Calculated properties

compound  system  functional  remark  result
amorphous multicomponent oxide with In, Ga and Zn cations in a mole ratio of 2:3:1  O atom (bonded to 2 Ga and 1 Zn; 3.47 Å from the defect) at an O vacancy holding one H (charge -1; as H on metal; the missing O was bonded to 1 In, 2 Ga and 1 Zn; nearest metals Zn at 1.6 Å, Ga at 2.0 Å, Ga at 2.1 Å, In at 2.5 Å and Ga at 2.9 Å)  r2SCAN  not checked against measurements; a learned potential made the glass; it may ionize in a larger cell; metals trap two of the electrons, and in HSE06 such forms are almost never as stable as charge +1; without the cell's charged background, about 0.2 eV higher per unit of positive charge; with the core hole its sign may differ  initial-state O 1s binding-energy shift (relative to its element's mean in the defect-free film) -0.57 eV; initial-state O 1s binding-energy shift (relative to the same atom without the defect) -0.15 eV
bare (100)-oriented copper surface  ordered monolayer of the amine C6H7N (R-NH2 → RNH2*, R = phenyl)  BEEF-vdW on rev-vdW-DF2 geometries  this kind of calculation missed its lab check; at one density or more, not every molecule is bonded to the surface  packing density with the lowest energy per molecule (out of 3.94, 4.51 and 5.26) 3.94 molecules/nm²